[r2SCAN+U] trigonal NiPtF6 (#163), T = 300 K: median mean free path of heat-carrying phonons = 35 nm, median phonon group velocity (heat-carrying modes) = 2.3 km s⁻¹, median phonon lifetime (heat-carrying modes) = 15 ps
[r2SCAN] cubic Mg2HfO4 (#227), T = 600 K: median mean free path of heat-carrying phonons = 60 nm, median phonon group velocity (heat-carrying modes) = 3.6 km s⁻¹, median phonon lifetime (heat-carrying modes) = 13 ps
[r2SCAN] 2H-YCuO2 (P63/mmc), at 300 K: median mean free path of heat-carrying phonons = 200 nm, median phonon group velocity (heat-carrying modes) = 3.4 km s⁻¹, median phonon lifetime (heat-carrying modes) = 48 ps
[r2SCAN] monoclinic Ba2Mn2As2O (#12), T = 300 K: median mean free path of heat-carrying phonons = 31 nm, median phonon group velocity (heat-carrying modes) = 2.2 km s⁻¹, median phonon lifetime (heat-carrying modes) = 13 ps
[r2SCAN] orthorhombic CdBeS2 (#26), T = 600 K: median mean free path of heat-carrying phonons = 69 nm, median phonon group velocity (heat-carrying modes) = 2.6 km s⁻¹, median phonon lifetime (heat-carrying modes) = 27 ps
[r2SCAN] monoclinic AlNbO4 (C2/m), at 300 K: median mean free path of heat-carrying phonons = 57 nm, median phonon group velocity (heat-carrying modes) = 3.7 km s⁻¹, median phonon lifetime (heat-carrying modes) = 13 ps
[r2SCAN] orthorhombic Al2SiO5 (#58), T = 300 K: median mean free path of heat-carrying phonons = 47 nm, median phonon group velocity (heat-carrying modes) = 5.0 km s⁻¹, median phonon lifetime (heat-carrying modes) = 8.3 ps
[r2SCAN+U] monoclinic BaV4O9 (#13), T = 600 K: median mean free path of heat-carrying phonons = 8.2 nm, median phonon group velocity (heat-carrying modes) = 2.6 km s⁻¹, median phonon lifetime (heat-carrying modes) = 3.9 ps
[r2SCAN] monoclinic BaMnSi2S6 (#15), T = 600 K: median mean free path of heat-carrying phonons = 6.4 nm, median phonon group velocity (heat-carrying modes) = 2.3 km s⁻¹, median phonon lifetime (heat-carrying modes) = 3.2 ps
[r2SCAN] orthorhombic Ba2GeN2 (#64), T = 300 K: median mean free path of heat-carrying phonons = 10 nm, median phonon group velocity (heat-carrying modes) = 1.8 km s⁻¹, median phonon lifetime (heat-carrying modes) = 5.5 ps
[r2SCAN+rVV10] Ca4P2Te (Fd-3m), at 600 K: median mean free path of heat-carrying phonons = 9.1 nm, median phonon group velocity (heat-carrying modes) = 2.3 km s⁻¹, median phonon lifetime (heat-carrying modes) = 5.1 ps
[r2SCAN] tetragonal SmSF (#129), T = 600 K: median mean free path of heat-carrying phonons = 12 nm, median phonon group velocity (heat-carrying modes) = 2.7 km s⁻¹, median phonon lifetime (heat-carrying modes) = 4.0 ps
[r2SCAN+U] HTB-FeF3 (#63), T = 600 K: median mean free path of heat-carrying phonons = 2.5 nm, median phonon group velocity (heat-carrying modes) = 2.5 km s⁻¹, median phonon lifetime (heat-carrying modes) = 1.1 ps
[r2SCAN] hexagonal CsNdO2 (#194), T = 600 K: median mean free path of heat-carrying phonons = 7.2 nm, median phonon group velocity (heat-carrying modes) = 2.4 km s⁻¹, median phonon lifetime (heat-carrying modes) = 3.5 ps
[r2SCAN+rVV10] rhombohedral Cd5SeS4 (#160), T = 300 K: median mean free path of heat-carrying phonons = 86 nm, median phonon group velocity (heat-carrying modes) = 1.8 km s⁻¹, median phonon lifetime (heat-carrying modes) = 45 ps
[r2SCAN+rVV10] orthorhombic GeTe2F12 (#58), T = 300 K: median mean free path of heat-carrying phonons = 3.8 nm, median phonon group velocity (heat-carrying modes) = 1.4 km s⁻¹, median phonon lifetime (heat-carrying modes) = 2.4 ps
[r2SCAN] TiSn3O8 (Immm), at 600 K: median mean free path of heat-carrying phonons = 21 nm, median phonon group velocity (heat-carrying modes) = 3.7 km s⁻¹, median phonon lifetime (heat-carrying modes) = 5.2 ps
[r2SCAN] monoclinic Zn2Sn3O8 (#12), T = 300 K: median mean free path of heat-carrying phonons = 160 nm, median phonon group velocity (heat-carrying modes) = 3.2 km s⁻¹, median phonon lifetime (heat-carrying modes) = 43 ps
[r2SCAN+U] monoclinic Cu2NiSnO4 (#10), T = 300 K: median mean free path of heat-carrying phonons = 180 nm, median phonon group velocity (heat-carrying modes) = 3.1 km s⁻¹, median phonon lifetime (heat-carrying modes) = 49 ps
[r2SCAN+rVV10] hexagonal CsGdS2 (#194), T = 300 K: median mean free path of heat-carrying phonons = 26 nm, median phonon group velocity (heat-carrying modes) = 2.0 km s⁻¹, median phonon lifetime (heat-carrying modes) = 14 ps
[r2SCAN+rVV10] monoclinic HgCd2Se3 (#9), T = 300 K: median mean free path of heat-carrying phonons = 7.3 nm, median phonon group velocity (heat-carrying modes) = 1.4 km s⁻¹, median phonon lifetime (heat-carrying modes) = 6.2 ps
[r2SCAN+rVV10] trigonal Ca2SnBr6 (#162), T = 300 K: median mean free path of heat-carrying phonons = 7.6 nm, median phonon group velocity (heat-carrying modes) = 1.4 km s⁻¹, median phonon lifetime (heat-carrying modes) = 5.4 ps
[r2SCAN+U] rhombohedral BaCo2(PO4)2 (#148), T = 300 K: median mean free path of heat-carrying phonons = 14 nm, median phonon group velocity (heat-carrying modes) = 2.7 km s⁻¹, median phonon lifetime (heat-carrying modes) = 6.4 ps
[r2SCAN] KGeON (Pca21), at 300 K: median mean free path of heat-carrying phonons = 33 nm, median phonon group velocity (heat-carrying modes) = 3.0 km s⁻¹, median phonon lifetime (heat-carrying modes) = 8.8 ps